Calculated properties

| crystal | space group | theory | remark | electron effective mass [m_e] |
|---|---|---|---|---|
| ordered Cs0.5K0.5NaTe | P4mm | PBEsol+SOC | - | 0.22 |
| Sn4SiGe3Se12 | P1 | r²SCAN+rVV10 | - | 0.67 |
| SrVAsO6 | P312 | r2SCAN | - | 1.12 |
| YInN2 | I-42d | mTASK | - | 0.47 |
| In2Ga2AlAs5 | I-4m2 | PBEsol | doubtful: the gap is so narrow that the bands may be inverted | 0.02 |
| ordered SiS0.5Se1.5 | Cm | rVV10 | - | 0.63 |
| ordered FrK2I2Br0.5Cl0.5 | Cm | AM05 | - | 0.36 |
| Pb4CdS3Se2 | I4mm | MS0 | - | 0.20 |
| Ca3AsFBr2 | P4/mmm | PBEsol | - | 0.38 |
| In4AlP4As | Imm2 | HSE06 | - | 0.10 |
| CsNa2As | R-3m | MS-PBEl | - | 0.13 |
| InGa3Al3P7 | R3m | r²SCAN-L | - | 0.41 |
| SrAgPO4 | I-4 | HLE17 | - | 0.62 |
| HgSc2Se2Te2 | C2 | r²SCAN+rVV10 | - | 0.42 |
| Na2AgAsO4 | I-4 | BEEF-vdW | - | 0.41 |
| AgAlSeS | Cc | PBEsol | - | 0.16 |
| AgTlSnF6 | P312 | optB88-vdW | - | 0.72 |
| Li2PbGeCl6 | R3 | r²SCAN+rVV10 | - | 1.37 |
| Ba3SiSe5 | I4/mcm | mBEEF | - | 0.54 |
| Y2ScCu2AgO6 | C2 | LDA | - | 0.70 |
| ScInZnSe3 | Cmcm | r2SCAN | doubtful | 0.79 |
| barium metaniobate | C2/m | PBEsol | - | 1.03 |
| ordered Cd0.25Zn0.75Se0.25Te0.25S0.5 | Amm2 | r2SCAN | - | 0.15 |
| NaLi2P | R3m | PBEsol | - | 0.17 |